According to r2SCAN+U, FeTiNbO₆ (Pna2₁) has a cell volume per atom of 11.9 Å³ per atom.